Simulation summary

Q: What does PET-OMat-S (machine-learned potential) give for a neutral Fe vacancy in BaFe2Al9 [P6/mmm] (24-atom cell, from the pure elements)?
A: The defect formation energy is 1.43 eV.

Q: What does PET-OMat-S+D3(BJ) (machine-learned potential) give for the neutral H vacancy (site 1 of 2) in monoclinic LiH₂N [C2] (32-atom supercell, referenced to the pure elements)?
A: The defect formation energy is 2.56 eV.

Q: What does revPBE give for the neutral Ga vacancy in triclinic Ga₂Al₅As₇ [P1] (28-atom supercell, referenced to the pure elements) (remark: doubtful: it includes the strain energy of another functional's geometry)?
A: The defect formation energy is 3.25 eV.

Q: What does DFT-PBEsol give for the neutral Ta vacancy in trigonal ZrTa₂C₃ [P3̄m1] (24-atom supercell, referenced to the pure elements)?
A: The defect formation energy is 6.12 eV.